Computed values

FeCoPdRu (Pmmm, no. 47) / GGA-PBEsol / density of states within about 0.2 eV of the Fermi level: 1.278 states/eV per atom / mean Fermi velocity: 2.923 10⁵ m/s / spin polarisation near the Fermi level: 11.87 % / largest spin moment on one atom: 2.441 μB